Relaxed structures from a DFT study of one Kr atom in amorphous HfAl2O5

They can include metastable forms, forms that only their symmetry keeps from distorting, and reference structures, such as a clean host or a free molecule. Many lattices were held, and may come from another functional. Learned potentials proposed many of the starting structures, and made any amorphous part.

A cell of the film with one added Kr (28 Al, 14 Hf, 1 Kr and 70 O atoms), relaxed in r2SCAN+rVV10:
113
Lattice="10.7023 0.4296 -0.0878 0.433 10.5513 0.0569 -0.091 0.0595 11.0292" pbc="T T T"
Al 9.43 4.66 0.138
O 1.249 8.853 0.059
O 2.15 4.577 0.248
O 7.185 6.797 0.249
Al 3.676 5.775 0.346
O 5.514 1.994 0.539
O 7.825 4.126 0.611
O 4.501 7.504 0.639
O 0.176 0.976 0.67
O 9.995 6.231 0.756
Al 4.033 1.144 1.169
O 2.614 2.146 1.222
O 9.924 9.523 1.206
Al 6.123 7.743 1.277
O 6.888 9.398 1.269
O 0.221 3.509 1.393
O 1.238 7.01 1.705
O 3.002 9.61 1.742
Al 10.541 2.377 2.071
Al 7.314 3.26 2.066
O 3.64 5.315 2.086
Al 8.441 9.304 2.124
Hf 2.191 3.842 2.345
Hf 1.142 8.967 2.25
O 8.883 2.475 2.579
O 8.528 7.605 2.636
O 4.392 0.44 2.712
Hf 10.396 6.636 2.73
O 6.561 4.704 2.838
O 5.969 7.189 2.967
O 6.52 2.005 3.113
Al 4.848 4.821 3.232
Al 7.506 6.251 3.26
O 1.063 2.358 3.44
Al 3.76 9.628 3.41
O 8.721 10.451 3.39
O 4.041 3.213 3.458
O 9.089 5.312 3.58
O 1.239 5.119 3.749
O 0.606 10.478 3.66
Al 4.948 1.694 3.838
O 2.438 8.411 3.808
O 10.714 8.379 3.851
Al 8.073 1.631 3.984
Al 1.183 1.043 4.541
O 2.702 0.245 4.632
Al 10.031 10.017 4.567
O 4.822 8.875 4.65
O 4.627 5.675 4.77
Al 5.552 7.269 4.824
O 7.82 3.066 5.024
O 7.298 6.461 5.046
Al 1.575 8.084 5.291
O 9.092 0.949 5.388
O 5.02 0.965 5.422
Hf 8.644 4.709 5.474
Al 1.408 4.905 5.485
Kr 7.542 9.318 5.468
Al 4.279 10.063 5.921
O 2.722 3.826 6.04
O 10.691 4.556 6.051
O 10.8 9.292 6.119
O 1.639 6.54 6.196
O 0.831 1.348 6.255
Hf 4.644 4.748 6.595
O 2.728 8.936 6.559
O 5.528 7.245 6.695
O 6.806 4.826 6.831
Al 8.945 1.55 7.035
Al 2.018 2.521 7.01
O 9.087 6.174 7.015
O 5.203 2.934 7.109
Al 7.208 6.567 7.148
Al 5.518 1.094 7.158
O 5.405 9.882 7.305
O 2.979 1.043 7.448
O 7.243 1.445 7.401
O 8.841 3.331 7.441
Al 6.967 3.241 7.7
Hf 9.994 7.988 7.687
Hf 1.577 10.284 7.7
O 8.009 8.131 7.832
O 3.648 5.48 8.067
Hf 2.589 7.109 8.124
Hf 10.15 4.704 8.23
Al 5.628 8.362 8.246
O 9.947 0.687 8.271
O 1.216 3.148 8.431
O 1.05 8.474 8.557
O 0.499 6.07 8.739
O 6.445 6.599 8.873
O 3.953 8.414 8.918
O 5.273 1.19 9.005
Al 3.505 0.954 9.202
O 6.522 3.689 9.335
O 1.855 0.184 9.514
O 8.664 5.644 9.622
Al 7.802 7.584 9.722
O 6.607 9.035 9.66
O 3.36 2.621 9.805
O 9.548 8.392 9.763
O 10.169 3.695 9.987
Al 5.037 3.17 10.178
Al 6.751 5.277 10.282
O 2.503 6.883 10.258
O 8.064 0.799 10.54
Hf 10.313 10.707 10.463
Hf 1.414 2.852 10.58
Hf 6.657 10.768 10.616
Hf 0.477 6.959 10.747
O 4.969 4.874 10.804
Hf 3.183 8.927 10.81
O 4.441 10.583 10.877

A cell of the film with one added Kr (28 Al, 14 Hf, 1 Kr and 70 O atoms), relaxed in r2SCAN+rVV10:
113
Lattice="10.7023 0.4296 -0.0878 0.433 10.5513 0.0569 -0.091 0.0595 11.0292" pbc="T T T"
O 2.012 4.594 0.307
O 6.967 6.682 0.301
Al 9.414 4.569 0.355
Al 3.589 5.696 0.422
O 0.26 1.019 0.534
O 5.426 1.901 0.6
O 7.786 4.055 0.823
O 9.993 6.191 0.78
O 4.355 7.428 0.763
O 9.837 9.578 1.095
Al 3.9 1.02 1.157
O 2.609 2.199 1.304
Al 5.993 7.714 1.334
O 6.831 9.337 1.31
O 0.14 3.423 1.558
O 1.26 7.024 1.61
O 3.026 9.821 1.65
Hf 1.121 9.046 2.119
Al 8.431 9.243 2.124
Al 10.61 2.165 2.175
O 3.645 5.07 2.152
Al 7.392 3.213 2.318
Hf 2.009 3.791 2.453
O 8.899 2.281 2.586
O 8.486 7.535 2.553
Hf 10.408 6.709 2.722
O 4.35 0.62 2.796
O 5.927 7.098 2.988
O 6.631 4.668 3.066
O 0.162 0.147 3.177
Al 7.521 6.267 3.331
O 6.62 1.99 3.371
Al 4.897 4.949 3.351
Al 3.75 9.783 3.401
O 10.741 8.518 3.505
O 1.118 2.34 3.609
O 2.532 8.465 3.643
O 8.592 10.174 3.562
O 9.107 5.366 3.668
O 1.179 5.187 3.782
Al 8.188 1.388 4.038
Al 5.02 1.72 4.007
O 4.354 3.387 4.147
Al 1.007 0.833 4.63
O 4.91 9.028 4.565
O 2.675 0.269 4.742
Al 9.94 9.628 4.721
O 4.586 5.904 4.824
Al 5.569 7.428 4.825
O 8.47 2.883 5.139
O 7.279 6.574 5.095
Al 1.973 8.244 5.273
O 8.97 0.587 5.471
O 5.123 0.871 5.532
Hf 8.644 4.765 5.548
Al 1.265 5.079 5.521
O 0.905 9.636 5.581
O 9.782 8.188 5.73
O 2.422 3.842 6.038
Al 4.339 10.063 5.967
O 1.68 6.688 6.126
Hf 4.396 4.402 6.223
O 10.556 4.883 6.228
O 0.481 1.533 6.268
O 6.633 4.719 6.631
O 5.658 7.657 6.635
O 3.035 8.836 6.644
Al 9.012 1.795 6.761
Al 1.711 2.594 7.041
Al 6.927 6.45 6.996
Al 5.573 1.159 7.241
O 5.094 2.891 7.24
Kr 7.937 9.47 7.166
O 7.276 1.618 7.323
O 8.727 6.208 7.3
O 2.737 1.182 7.398
O 8.752 3.477 7.527
Hf 1.508 10.325 7.543
Hf 10.071 7.781 7.563
O 5.158 10.096 7.619
O 3.793 5.543 7.693
Al 6.887 3.316 7.769
Hf 2.686 7.085 8.067
O 9.974 0.788 8.243
O 0.986 8.435 8.208
Al 5.63 8.428 8.315
Hf 9.97 4.735 8.445
O 1.062 3.189 8.533
O 0.526 5.966 8.72
O 6.581 6.835 8.69
O 4.054 8.217 9.034
Al 3.526 0.825 9.052
O 5.326 1.31 9.108
O 6.492 3.684 9.421
O 2.422 10.44 9.411
O 9.405 8.157 9.589
O 6.738 9.032 9.679
O 3.258 2.458 9.83
O 8.498 5.542 9.855
Al 7.763 7.394 9.905
O 10.092 3.673 10.138
Al 4.968 3.013 10.166
O 2.462 6.823 10.196
Hf 10.274 10.82 10.374
O 8.029 0.893 10.504
Hf 1.376 2.837 10.629
Al 6.716 5.055 10.569
Hf 0.457 6.898 10.71
Hf 6.652 10.764 10.704
O 4.869 4.766 10.831
Hf 3.142 8.889 10.762
O 4.481 10.481 10.817
O 1.071 8.894 10.936

A cell of the film with one added Kr (28 Al, 14 Hf, 1 Kr and 70 O atoms), relaxed in r2SCAN+rVV10:
113
Lattice="10.7023 0.4296 -0.0878 0.433 10.5513 0.0569 -0.091 0.0595 11.0292" pbc="T T T"
O 6.885 6.808 -0.014
O 1.941 4.531 0.346
Al 9.355 4.746 0.311
O 4.773 10.396 0.343
Al 3.581 5.699 0.487
O 9.892 6.414 0.553
O 7.725 4.198 0.754
O 5.584 2.219 0.871
O 4.347 7.415 0.863
Kr 10.693 1.458 1.117
O 9.844 9.258 1.096
O 2.543 2.214 1.246
Al 4.017 1.253 1.288
Al 6.021 7.625 1.305
O 6.893 9.188 1.327
O 1.249 6.948 1.675
O 10.501 4.38 1.839
O 2.8 9.707 1.802
Al 7.006 3.033 2.012
Al 8.449 9.005 2.141
O 3.587 4.995 2.204
Hf 1.888 3.829 2.333
Hf 0.982 8.897 2.328
O 8.654 2.413 2.47
O 8.387 7.26 2.467
Hf 10.365 6.558 2.607
O 4.054 0.744 2.931
O 5.898 6.886 2.929
O 6.532 4.499 3.001
Al 9.799 3.483 3.321
Al 7.467 6.018 3.292
O 6.521 1.873 3.371
Al 4.847 4.906 3.41
Al 3.529 9.777 3.445
O 8.529 10.091 3.459
O 0.806 2.437 3.749
O 10.465 8.231 3.719
O 11.088 10.733 3.705
O 1.174 5.171 3.832
O 9.09 5.194 3.758
O 2.351 8.349 3.808
Al 8.125 1.317 3.877
Al 4.966 1.679 4.072
O 4.405 3.351 4.278
O 4.802 8.914 4.282
Al 0.902 0.895 4.671
Al 5.548 7.383 4.692
O 8.887 2.946 4.836
Al 9.797 9.642 4.783
O 4.599 5.874 4.907
O 7.264 6.504 5.034
O 2.909 10.657 4.957
O 5.204 0.609 5.413
O 8.71 0.613 5.408
Al 1.955 8.199 5.467
Al 1.281 5.068 5.567
Hf 8.546 4.68 5.738
Al 4.585 9.697 5.92
O 2.487 3.866 6.034
O 8.901 8.62 6.118
O 0.585 9.088 6.14
Hf 4.501 4.291 6.284
O 10.704 4.546 6.256
O 1.434 6.672 6.328
O 5.929 8.289 6.327
O 0.299 1.349 6.395
O 6.677 4.342 6.461
Al 7.635 7.451 6.513
O 3.232 8.614 6.657
Al 9.088 1.498 6.852
Al 1.431 2.743 6.919
Al 5.767 1.021 6.999
O 9.108 6.304 7.009
O 5.051 2.613 7.282
O 2.52 1.391 7.437
O 7.357 1.482 7.422
Hf 10.392 8.125 7.432
O 8.818 3.378 7.538
O 3.943 5.516 7.701
O 5.161 10.27 7.678
Al 6.952 3.184 7.806
Hf 1.568 10.423 7.913
O 10.092 10.657 8.035
Hf 2.94 7.091 8.223
O 7.061 7.285 8.177
Al 5.827 8.614 8.249
Hf 10.027 4.862 8.416
O 1.159 3.459 8.494
O 1.314 8.453 8.563
Al 3.743 1.068 8.72
O 0.459 6.093 8.8
O 4.404 8.063 9.117
O 5.416 1.339 9.411
O 6.466 3.768 9.358
O 3.095 10.315 9.354
O 0.458 0.93 9.536
O 9.536 8.394 9.476
O 6.939 9.207 9.581
O 8.439 5.617 9.676
Al 7.91 7.484 9.721
O 3.385 2.551 9.783
Hf 10.135 10.46 10.097
Al 5.051 3.064 10.225
O 10.213 3.876 10.23
Hf 1.446 2.743 10.341
O 2.561 6.813 10.279
Al 6.701 5.139 10.49
O 8.122 0.851 10.625
Hf 0.543 7.034 10.68
Hf 6.719 10.7 10.819
O 4.881 4.816 10.859
Hf 3.272 9.013 10.912
O 1.156 9.007 11.039

A cell of the film with one added Kr (28 Al, 14 Hf, 1 Kr and 70 O atoms), relaxed in r2SCAN+rVV10:
113
Lattice="10.7023 0.4296 -0.0878 0.433 10.5513 0.0569 -0.091 0.0595 11.0292" pbc="T T T"
O 6.987 6.853 0.07
O 4.685 10.646 0.106
O 0.252 0.82 0.229
Al 3.983 6.024 0.404
Al 9.478 4.426 0.508
O 7.779 4.115 0.74
O 5.621 2.272 0.792
O 4.539 7.694 0.791
O 10.272 5.861 1.108
O 2.607 2.516 1.248
O 9.81 9.866 1.215
Al 4.001 1.416 1.259
Al 6.218 7.873 1.294
O 6.992 9.475 1.315
O 10.732 3.436 1.537
Al 10.159 1.754 1.685
O 2.867 9.814 1.737
O 1.08 7.022 1.768
Hf 1.697 4.29 1.907
Al 6.973 3.079 1.988
O 3.586 5.215 1.98
Hf 0.999 9.014 2.126
O 8.52 2.023 2.242
Al 8.521 9.273 2.289
O 8.416 7.467 2.37
O 6.409 4.681 2.78
O 4.052 0.839 2.943
O 5.972 7.186 2.894
O 0.131 0.329 3.093
Hf 10.298 6.777 3.081
Al 7.442 6.147 3.17
Al 4.751 4.975 3.319
Al 3.478 9.864 3.443
O 6.488 2.096 3.458
O 8.954 5.229 3.533
O 10.19 8.801 3.516
O 1.259 5.141 3.709
O 2.256 8.352 3.656
O 8.083 10.171 3.764
Al 8.078 1.486 3.944
Kr 1.817 2.448 4.01
Al 4.949 1.799 4.149
O 4.436 3.504 4.304
O 4.679 8.999 4.424
Al 5.635 7.519 4.649
O 4.627 6.037 4.768
Al 0.344 0.253 4.868
Al 9.283 9.496 4.924
O 8.655 2.872 5.043
O 7.351 6.759 4.952
O 2.55 10.409 4.955
O 9.223 0.635 5.204
O 10.42 6.763 5.176
Al 2.206 8.415 5.381
Hf 8.786 4.79 5.532
Al 1.264 5.23 5.506
O 5.067 0.761 5.557
O 0.626 9.128 5.932
Al 4.74 9.727 6.085
O 2.562 4.12 6.21
Hf 4.593 4.557 6.248
O 0.389 1.403 6.314
O 0.12 4.076 6.341
O 1.872 6.799 6.294
O 6.838 4.671 6.375
O 5.931 8.303 6.42
O 8.804 8.67 6.41
Al 9.164 1.799 6.71
Al 7.571 7.318 6.674
O 3.232 8.871 6.803
Al 1.542 2.794 6.91
Hf 10.577 7.753 7.03
Al 5.699 1.206 7.211
O 7.401 1.572 7.174
O 5.212 2.914 7.182
O 9.027 6.247 7.191
O 2.674 1.402 7.375
O 8.86 3.477 7.51
Al 7.021 3.379 7.627
Hf 1.687 10.366 7.618
O 4.185 5.814 7.717
O 5.191 10.299 7.805
O 10.035 0.679 8.181
Hf 2.883 7.139 8.242
O 6.98 7.245 8.347
O 1.179 8.476 8.367
Al 5.815 8.64 8.373
Hf 10.041 4.792 8.466
O 1.031 3.116 8.555
O 0.618 6.041 8.661
Al 3.625 1.097 8.91
O 5.436 1.499 9.21
O 4.264 8.311 9.17
O 6.597 3.872 9.273
O 2.617 10.625 9.471
O 6.954 9.258 9.639
Al 7.976 7.554 9.802
O 3.361 2.617 9.86
O 8.687 5.752 9.868
O 9.6 8.33 9.902
Al 5.084 3.201 10.092
O 10.031 3.662 10.143
Hf 10.181 10.439 10.151
O 8.128 0.932 10.384
O 2.619 6.842 10.359
Hf 1.283 2.592 10.502
Al 6.903 5.181 10.482
Hf 6.324 0.323 10.694
O 5.037 4.937 10.767
Hf 0.539 6.716 10.773
Hf 3.222 9.125 10.871
O 1.514 4.675 10.976
O 1.152 8.806 11.023

A cell of the film with one added Kr (28 Al, 14 Hf, 1 Kr and 70 O atoms), relaxed in r2SCAN+rVV10:
113
Lattice="10.7023 0.4296 -0.0878 0.433 10.5513 0.0569 -0.091 0.0595 11.0292" pbc="T T T"
O 1.188 8.935 0.084
O 2.118 4.551 0.199
Al 9.494 4.62 0.241
Al 3.635 5.739 0.246
O 6.944 6.687 0.212
O 0.165 1.047 0.495
O 10.028 6.246 0.686
O 4.417 7.501 0.697
O 5.744 1.975 0.804
O 7.928 4.076 0.794
Al 4.105 1.294 1.185
O 2.579 2.126 1.24
O 9.829 9.496 1.19
Al 6.021 7.689 1.34
O 6.845 9.29 1.317
O 0.19 3.444 1.399
O 1.214 7.072 1.692
O 2.907 9.625 1.752
Al 7.135 2.879 1.917
O 3.65 5.287 1.988
Al 10.511 2.238 2.081
Al 8.4 9.107 2.134
Hf 2.173 3.82 2.313
Hf 1.01 9.047 2.276
O 8.768 2.118 2.351
O 8.498 7.387 2.562
O 4.322 0.484 2.716
O 6.481 4.545 2.708
Hf 10.457 6.614 2.695
O 5.982 7.083 3.043
Al 4.799 4.826 3.195
Al 7.528 5.992 3.205
O 0.089 0.222 3.288
O 6.604 1.802 3.345
O 4.034 3.185 3.368
O 9.226 5.113 3.39
Al 3.634 9.764 3.413
O 1.019 2.51 3.489
O 8.532 10.022 3.567
O 1.327 5.182 3.748
O 2.321 8.559 3.84
Al 8.263 1.263 3.907
Al 4.913 1.665 3.872
O 10.642 8.297 3.932
Al 1.054 1.116 4.497
O 4.757 9.033 4.62
O 2.596 0.349 4.653
O 4.48 5.736 4.731
Al 5.269 7.374 4.709
O 8.944 2.695 4.984
O 7.529 5.989 4.99
Al 9.398 9.356 5.001
Kr 6.325 3.51 5.237
Hf 9.175 4.596 5.318
Al 1.515 8.137 5.309
O 8.733 0.456 5.535
Al 1.71 4.995 5.455
O 4.856 1.184 5.554
Al 4.216 10.216 5.975
O 2.912 3.853 6.091
O 8.502 8.293 6.071
O 0.726 1.394 6.233
O 0.332 4.175 6.198
O 1.845 6.61 6.169
O 10.884 9.275 6.217
O 5.577 7.253 6.51
Al 7.428 6.705 6.632
O 2.742 9.02 6.615
Al 8.918 1.706 6.755
Hf 4.705 5.032 6.755
Al 2.018 2.567 6.953
O 9.231 6.127 6.966
Al 5.554 1.2 7.229
O 5.551 9.966 7.2
O 7.212 1.772 7.327
O 2.936 1.036 7.431
O 8.873 3.524 7.362
O 6.677 5.148 7.386
Hf 9.81 8.024 7.641
O 5.061 3.22 7.736
Hf 1.461 10.338 7.669
Al 7.107 3.491 7.942
Hf 2.581 7.318 8.119
O 9.871 0.824 8.211
Hf 10.265 4.762 8.236
O 3.601 5.666 8.164
O 7.443 7.614 8.16
Al 5.801 8.533 8.165
O 1.25 3.106 8.442
O 0.942 8.529 8.617
O 0.435 6.135 8.761
O 4.094 8.456 8.908
O 5.265 1.133 9.045
Al 3.475 0.895 9.211
O 2.289 10.672 9.542
Al 4.955 3.256 9.612
O 6.737 3.482 9.625
O 8.44 5.654 9.726
O 9.416 8.407 9.708
O 6.587 9.01 9.775
O 3.347 2.532 9.882
Al 7.817 7.472 9.894
O 10.161 3.79 9.964
O 2.474 6.976 10.25
Hf 10.276 10.749 10.351
O 8.03 0.784 10.504
Hf 1.37 2.788 10.586
O 4.934 4.859 10.56
Al 6.835 5.001 10.598
Hf 0.454 7.064 10.707
Hf 6.642 10.749 10.718
Hf 3.157 8.981 10.876
O 4.437 10.644 10.957

A cell of the film with one added Kr (28 Al, 14 Hf, 1 Kr and 70 O atoms), relaxed in r2SCAN+rVV10:
113
Lattice="10.7023 0.4296 -0.0878 0.433 10.5513 0.0569 -0.091 0.0595 11.0292" pbc="T T T"
O 7.966 0.906 -0.003
O 6.9 6.676 0.023
O 1.153 8.825 0.045
O 1.958 4.53 0.223
Al 9.405 4.511 0.243
Al 3.607 5.62 0.341
O 0.291 0.877 0.538
O 5.609 1.965 0.593
O 7.767 3.822 0.647
O 10.066 6.079 0.848
O 4.342 7.337 0.842
Al 4.013 1.18 1.119
O 6.91 9.095 1.095
O 9.798 9.455 1.245
Al 7.354 2.194 1.34
O 10.802 3.713 1.324
O 2.575 2.155 1.359
Al 5.999 7.45 1.381
O 2.924 9.711 1.746
O 1.221 7.037 1.763
O 3.592 4.962 2.02
Al 10.609 2.065 2.095
Al 8.326 9.104 2.152
O 8.887 1.861 2.283
Hf 1.913 3.84 2.315
Hf 1.048 9.015 2.274
O 6.194 5.686 2.367
O 8.553 7.395 2.582
O 4.246 0.755 2.805
Hf 10.483 6.703 2.902
Kr 8.591 4.458 3.005
O 6.675 1.905 3.097
Al 4.797 5.086 3.239
O 6.066 7.941 3.229
O 0.157 0.164 3.284
Al 7.238 6.653 3.421
Al 3.541 9.987 3.466
O 0.847 2.524 3.589
O 8.375 9.994 3.622
O 1.509 5.212 3.716
Al 8.195 1.288 3.888
Al 5.128 1.813 3.925
O 10.635 8.48 3.889
O 2.35 8.585 3.851
O 4.703 3.547 4.123
Al 0.811 1.123 4.624
O 10.126 5.933 4.748
O 4.59 6.103 4.695
O 4.566 9.353 4.733
O 2.392 0.485 4.757
Al 5.212 7.79 4.794
O 8.646 2.786 5.028
O 7.577 6.322 5.039
Al 9.438 9.399 5.031
O 8.859 0.517 5.406
Al 1.638 8.199 5.391
O 4.994 1.091 5.507
Al 1.114 5.015 5.465
Hf 8.762 4.685 5.7
O 2.526 3.849 5.968
Al 4.025 10.431 6.054
Hf 4.549 4.446 6.156
O 10.999 9.424 6.196
O 1.414 6.638 6.324
O 0.306 1.337 6.353
O 6.717 4.56 6.445
O 5.931 7.956 6.374
O 8.693 8.427 6.356
O 0.143 3.923 6.535
Al 8.96 1.795 6.591
Al 7.482 7.081 6.654
O 2.81 8.918 6.683
Al 1.569 2.68 6.952
Al 5.597 1.187 7.185
O 9.07 6.13 7.249
O 2.635 1.15 7.303
O 7.283 1.584 7.264
O 5.037 2.928 7.367
O 8.778 3.425 7.506
O 3.934 5.717 7.514
Hf 10.29 7.839 7.534
O 5.06 10.2 7.582
Al 6.917 3.325 7.706
Hf 1.404 10.231 7.748
Al 5.742 8.505 8.108
Hf 2.786 7.122 8.155
O 6.858 6.997 8.318
Hf 10.116 4.655 8.444
O 9.943 0.597 8.547
O 1.204 3.048 8.623
O 1.123 8.341 8.589
Al 3.55 0.82 8.902
O 0.564 5.898 8.853
O 4.233 8.209 9.045
O 5.347 1.263 9.117
O 6.98 9.161 9.319
O 6.558 3.652 9.36
O 2.567 10.398 9.46
O 9.495 8.136 9.571
Al 7.86 7.313 9.721
O 8.554 5.506 9.812
O 3.322 2.292 9.968
Al 5.016 2.968 10.005
O 10.056 3.51 10.073
O 2.528 6.825 10.26
Al 6.715 4.982 10.546
Hf 1.345 2.692 10.629
Hf 6.605 10.544 10.612
Hf 10.145 10.689 10.565
O 4.847 4.699 10.683
Hf 0.477 6.856 10.753
Hf 3.169 8.879 10.879
O 4.59 10.41 11.043

A cell of the film with one added Kr (28 Al, 14 Hf, 1 Kr and 70 O atoms), relaxed in r2SCAN+rVV10:
113
Lattice="10.7325 -0.2375 -0.228 -0.2311 10.6139 0.0199 -0.227 0.023 10.953" pbc="T T T"
Al 9.08 7.055 -0.059
O 4.52 4.68 0.039
Al 5.683 3.404 0.185
O 9.466 -0.059 0.334
Hf 8.894 2.083 0.366
O -0.039 8.476 0.51
O 5.781 9.749 0.478
Hf 0.484 5.103 0.61
O 2.051 6.286 0.601
Al 6.339 8.075 0.656
O 0.322 2.474 0.923
O 7.252 3.56 1.006
O 8.04 8.104 1.067
O 5.091 2.052 1.235
O 9.592 5.918 1.309
Al 6.137 0.606 1.435
O 5.068 7.137 1.449
Al 8.123 4.959 1.635
Hf 9.819 9.237 1.731
Kr 3.013 9.387 1.71
O 7.795 1.153 1.919
Al 1.143 1.808 2.31
O 0.76 0.11 2.433
O 1.084 4.561 2.571
O 7.071 5.991 2.634
O 9.035 3.669 2.668
O 2.759 1.546 2.989
O 5.431 0.374 3.085
Al 4.497 2.188 3.057
Al 7.805 2.443 3.103
Al 5.229 6.564 3.168
O 4.095 4.053 3.262
Al 2.583 4.956 3.532
O 3.402 6.558 3.514
O 9.051 8.535 3.463
Al 7.712 7.377 3.571
O 6.253 2.888 3.673
O 6.094 8.183 3.664
O 0.109 2.21 3.76
Al -0.109 3.961 3.781
O 1.149 8.595 3.781
Al 5.204 9.62 4.198
Hf 1.847 10.476 4.201
O 3.514 9.253 4.532
O 8.276 1.514 4.563
Al 2.545 7.639 4.707
Al 9.947 1.082 4.788
Al 5.271 4.047 4.752
O 5.618 5.818 4.809
O 1.85 4.014 4.918
O 1.12 6.475 4.86
O 8.582 6.623 4.902
O 4.475 2.227 5.012
Hf 10.407 7.874 4.982
O -0.087 10.435 5.055
O 10.017 4.171 5.151
Hf 6.446 1.699 5.709
O 5.951 10.217 5.702
O 2.213 0.99 5.905
O 6.921 3.768 5.913
Al 0.757 5.241 6.054
Hf 8.451 5.064 6.165
O 3.458 7.056 6.242
O 4.308 4.334 6.35
O 1.455 8.796 6.334
Hf 2.785 2.884 6.397
O 10.191 1.388 6.493
Al 5.006 6.184 6.495
O 9.602 8.853 6.624
O 10.42 6.249 6.657
O 6.205 7.534 7.058
Al 5.856 9.216 7.146
Hf 0.762 0.015 7.172
O 5.285 2.004 7.343
O 1.54 4.372 7.318
O 7.675 1.39 7.535
Al 9.223 2.179 7.712
O 9.068 3.889 7.832
O 8.169 6.146 7.903
Hf 2.678 8.051 7.875
O 4.307 9.144 7.898
Al 5.112 3.735 8.033
O 5.594 5.439 8.082
Hf 9.824 7.539 8.132
O 1.449 1.813 8.304
O 2.101 10.148 8.457
O 3.447 3.179 8.555
O 6.435 10.003 8.642
Al 6.174 1.387 8.829
Al 6.637 6.744 8.785
O 10.304 9.793 8.827
Al 2.299 4.528 8.865
O 2.991 6.152 8.886
O 0.966 7.907 8.983
Al 2.962 1.16 9.109
O 9.73 1.605 9.324
Al 8.677 4.925 9.27
O 8.304 8.217 9.429
Hf 8.364 10.288 9.428
O 4.598 0.666 9.533
O 5.991 3.12 9.463
Al 4.779 9.492 9.668
O 10 6.08 9.764
O 5.549 7.702 9.928
Al 0.706 2.201 10.072
O 1.208 3.943 10.105
O 3.16 8.598 10.114
O 7.315 1.154 10.22
O 7.474 5.907 10.291
Hf 1.22 9.437 10.286
O 1.865 0.888 10.594
O 9.203 3.871 10.583
Hf 3.633 6.522 10.831

A cell of the film with one added Kr (28 Al, 14 Hf, 1 Kr and 70 O atoms), relaxed in r2SCAN+rVV10:
113
Lattice="10.7325 -0.2375 -0.228 -0.2311 10.6139 0.0199 -0.227 0.023 10.953" pbc="T T T"
O 9.591 0.074 -0.044
Al 8.848 7.198 -0.01
Hf 3.938 6.63 0.054
O 4.719 4.872 0.306
O 10.465 8.386 0.347
Hf 8.871 2.061 0.381
Al 5.655 3.421 0.443
O 5.523 9.718 0.548
Hf 0.269 5.382 0.654
Al 4.58 0.339 0.976
O 0.26 2.488 1.136
O 7.282 3.412 1.143
O 2.017 6.509 1.085
O 7.882 8.25 1.152
O 2.739 10.129 1.156
O 4.888 2.048 1.336
O 9.305 5.991 1.314
Al 6.164 8.39 1.488
Hf 9.478 9.636 1.659
Kr 2.707 3.774 1.774
O 4.912 7.186 1.774
Al 8.054 4.855 1.892
O 8.665 0.91 2.093
O 0.752 0.052 2.336
Al 1.095 1.759 2.524
O 0.538 5.206 2.738
O 7.012 6.028 2.732
O 4.733 0.091 2.902
O 8.912 3.667 2.962
Al 1.757 6.525 2.955
Al 4.718 2.086 3.219
Al 5.115 5.967 3.202
Hf 2.393 10.052 3.15
O 2.697 1.497 3.287
Al 8.108 2.074 3.275
O 5.047 4.116 3.27
O 6.439 8.633 3.328
O 1.379 8.273 3.419
O 9.248 8.578 3.402
Al 7.841 7.459 3.462
O 6.456 1.821 3.736
O 3.376 6.421 3.709
O 0.07 2.291 3.818
Al -0.112 4.057 3.934
Al 5.239 9.637 4.139
O 3.644 9.017 4.553
O 8.583 1.367 4.843
O 8.662 6.712 4.848
Al 10.281 1.02 4.89
O 1.589 3.971 4.92
O 1.157 6.541 4.94
Al 5.386 4.081 5.014
O 5.692 5.912 5.028
O 4.522 2.379 5.063
Al 2.737 7.553 5.065
Hf -0.23 8.172 5.148
O 0.334 10.424 5.052
O 9.956 4.225 5.309
O 7.014 3.686 5.709
O 5.868 10.209 5.708
Hf 6.736 1.591 5.852
Al 0.732 5.265 6.115
Hf 2.781 3.039 6.167
Hf 8.403 5.18 6.155
O 1.569 8.642 6.408
O 4.334 4.345 6.514
O 9.663 8.855 6.516
O 3.46 6.928 6.559
Al 5.054 6.197 6.682
O 10.431 6.293 6.725
O -0.091 1.695 6.798
O 2.466 1.271 7.07
O 6.123 7.61 7.209
Al 5.67 9.271 7.199
Hf 0.649 10.427 7.165
O 8.105 1.095 7.419
O 1.554 4.377 7.361
O 5.59 2.039 7.519
Al 9.444 2.244 7.625
O 8.9 3.894 7.83
O 8.158 6.224 7.895
O 4.145 9.195 7.988
Hf 2.597 7.964 8.147
Al 5.057 3.699 8.204
O 5.692 5.367 8.17
Hf 9.773 7.619 8.165
O 3.337 3.1 8.636
O 1.998 10.084 8.644
O 10.248 9.801 8.688
O 6.236 10.12 8.679
Al 2.957 1.19 8.852
Al 2.255 4.509 8.928
Al 6.602 6.817 8.89
Al 5.945 1.349 9.136
O 2.922 6.096 9.143
Hf 8.316 10.424 9.14
O 0.864 7.948 9.189
O 9.866 1.801 9.258
Al 8.61 4.961 9.294
O 8.147 8.309 9.366
O 5.722 3.055 9.723
O 4.404 0.613 9.836
O 9.884 6.191 9.828
Al 4.727 9.333 9.761
O 5.343 7.613 9.957
O 7.358 1.217 10.14
O 1.737 1.232 10.185
O 1.094 4.137 10.173
O 3.049 8.562 10.247
O 7.412 5.938 10.261
Al 0.561 2.467 10.406
Hf 1.144 9.585 10.49
O 9.219 3.913 10.643
